We ran rev-vdW-DF2 on solid W(C₅H4CMe3)2Cl₂ (molecular crystal, space group P21, hypothetical packing copied from the Mo analogue) and found that its mean W–Cl bond distance is 2.490 Å, its mean W–C bond distance is 2.325 Å, its shortest intermolecular Cl···H distance is 2.46 Å, its shortest intermolecular C···H distance is 2.67 Å and its shortest nonbonded H...H distance between molecules is 2.17 Å.